Calculated properties

Compound  Space group  Theory  Remark  Result
Ca2PtIrO6  C2/m, no. 12  r2SCAN meta-GGA  -  mean local plus induced spin moment per Ir atom 1 μ_B
SmCoB5O10  P21/c, no. 14  r2SCAN+U  -  mean local plus induced spin moment per Co atom 3 μ_B
NbCo2Ru  P4/mmm, no. 123  r2SCAN meta-GGA  With all its spins parallel, the crystal lies 62 meV per spin above this order in r2SCAN, which is far less than in the model. So its spins don't follow the model, and none of these values can be relied on  mean local plus induced spin moment per Co atom 1.31 μ_B
MnGeO4  I41md, no. 109  r2SCAN+U  -  mean local plus induced spin moment per Mn atom 3 μ_B
In2CrCl2F2  P-1, no. 2  r2SCAN+U+rVV10  -  mean local plus induced spin moment per Cr atom 4 μ_B
Sr2CuTaO6  Fm-3m, no. 225  r2SCAN meta-GGA  -  mean local plus induced spin moment per Cu atom 1.75 μ_B
BaCrSe2F  P21/m, no. 11  r2SCAN meta-GGA  -  mean local plus induced spin moment per Cr atom 3 μ_B
LiGdCl4  I41/a, no. 88  r2SCAN meta-GGA  -  mean local plus induced spin moment per Gd atom 7 μ_B
YCoB5O10  P21/c, no. 14  r2SCAN+U  -  mean local plus induced spin moment per Co atom 3 μ_B
FeTi3Te6  R-3, no. 148  r2SCAN meta-GGA  -  mean local plus induced spin moment per Fe atom 1.96 μ_B
Ag2ZnAuF6  P-1  r2SCAN meta-GGA  -  mean local plus induced spin moment per Au atom 1 μ_B
EuRhIn2  Cmcm, no. 63  r2SCAN+U  -  mean local plus induced spin moment per Eu atom 7.11 μ_B
ZrTi2Nb  P4/mmm, no. 123  r2SCAN meta-GGA  With all its spins parallel, the crystal lies 68 meV per spin above this order in r2SCAN, which is far less than in the model. So its spins don't follow the model, and none of these values can be relied on  mean local plus induced spin moment per Ti atom 1.84 μ_B
FeNiAl12  Amm2, no. 38  r2SCAN meta-GGA  -  mean local plus induced spin moment per Fe atom 0.15 μ_B
CoRu2Ga3  P4/mmm, no. 123  r2SCAN meta-GGA  -  mean local plus induced spin moment per Co atom 0.61 μ_B
CrVMo2O6  R3, no. 146  r2SCAN meta-GGA  -  mean local plus induced spin moment per Cr atom 2.85 μ_B; mean local plus induced spin moment per V atom 1.89 μ_B